Calculated properties

A defect pair of aluminum-site silicon and arsenic-site tellurium in zinc-blende AlAs (charge 0, C3v symmetry) was studied in RPBE at r2SCAN's lattice, where its mean bond length d_Si–As from the defect Si to its 3 nearest As atoms (64-atom host supercell, 1×1×1 k-mesh) equals 2.416 Å.